Crystal, Case, Functional, Remark, Result
α-cristobalite SiO2(101) with 4.9 single silanols per nm², "band of the Si-O stretch of OH bonded to Si (mixed with the motion of the slab's own bonds; bend of OH bonded to Si; the higher in wavenumber of 2 such; 2 modes per cell) at the reacting site after the step O-H* + SiMe3(OEt) → O-SiMe2(OEt)* + CH4, 1.6 nm² cell", r2SCAN+rVV10, the product may have lower forms, average length of the stretching bonds 1.618 angstrom; Cartesian IFC between the bonded atoms in the bond direction 28.2 eV/Å²; assigned motion's contribution to the vibrational band 62 %
a-InGaZnO₄ surface at a coverage of 6.9 OH/nm², "band of the Mo-Cl stretch of Cl bonded to Mo (mixed with the In-O stretch of OH bonded to Ga and In; one mode per cell) at the reacting site before the step O-MoO2Cl* + H2O → O-MoO2(OH)* + HCl (earlier: MoO2Cl2 binds at O-H and loses Cl as HCl), A_cell = 1.2 nm²", GGA-PBEsol, "one small patch, and a learned potential made the glass", average length of the stretching bonds 2.316 angstrom